Computed values

When the (010) surface of ScInZnSe3 in P21/m, No. 11 (7.7-Å-thick slab) is calculated with WC, the conduction band minimum below the vacuum level is 3.6 eV.
We ran DFT-r2SCAN on the (100) surface of Hg2Zn3S4Se in I-4m2, No. 119 (3.9-Å-thick slab) and found that its conduction band minimum below the vacuum level is 3.8 eV.
We ran rev-vdW-DF2+U on the (110) surface of BeZnS2 in Pmn21, No. 31 (9.7-Å-thick slab) and found that its conduction band minimum below the vacuum level is 3.9 eV.
We ran LAK on the (100) surface of Mg2AgGaS4 in I-42m, No. 121 (14.2-Å-thick slab) and found that its conduction band minimum below the vacuum level is 4.5 eV.
When the (110) surface of Fr2Se in Fm-3m (8.9 Å film) is calculated with HSEsol, the conduction band minimum below the vacuum level is 1.7 eV.
When the (100) surface of Cd3SnSe4 in I-42m, No. 121 (9.4-Å-thick slab) is calculated with HISS, the conduction band minimum below the vacuum level is 5.2 eV.
We ran HSEsol on a freestanding sheet of Sn3O4 (tritin tetraoxide) in P21/c, No. 14 (2 monolayers) and found that its conduction band minimum below the vacuum level is 2.9 eV.
When the (110) surface of cubic Rb3Bi in Fm-3m, No. 225 (15.8-Å-thick slab) is calculated with DFT-HSE06, the conduction band minimum below the vacuum level is 2.4 eV.
When the (100) surface of Sr2TeH2 in I4/mmm (12.3 Å film) is calculated with DFT-PBEsol, the conduction band minimum below the vacuum level is 2.0 eV.
When the (001) surface of ordered Mg0.5Zn0.5S in Pnma, No. 62 (13.7-Å-thick slab) is calculated with PBEsol+D3(BJ), the conduction band minimum below the vacuum level is 3.6 eV.
We ran DFT-PBEsol on the (010) surface of Rb5H3Cl2 in C2/m, No. 12 (6.5-Å-thick slab) (remark: doubtful: the cells may differ in a second way, such as a distortion that only some of them made, so their differences needn't come from the stated change) and found that its conduction band minimum below the vacuum level is 0.7 eV.
We ran DFT (LDA) on the (100) surface of CdSe (cadmium(II) selenide) in Pmmn, No. 59 (10.8-Å-thick slab) and found that its conduction band minimum below the vacuum level is 4.8 eV. Experiment gives CdSe (hexagonal, P63mc) an electron affinity of 4.95 eV.
When the (110) surface of CaPtP in Pmc21 (11.5 Å film) is calculated with rev-vdW-DF2, the conduction band minimum below the vacuum level is 3.7 eV.
We ran r2SCAN-L on the (110) surface of ZnO in I4cm (13.5 Å film) and found that its conduction band minimum below the vacuum level is 4.5 eV. In experiments on ZnO (P63mc), the electron affinity is 4.5 eV.
We ran DFT-r2SCAN on a sheet of Te2Se (remark: doubtful) and found that its conduction band minimum below the vacuum level is 5.0 eV.
When the (100) surface of KCd2F5 in Immm, No. 71 (8.7-Å-thick slab) is calculated with DFT-r2SCAN, the conduction band minimum below the vacuum level is 3.2 eV.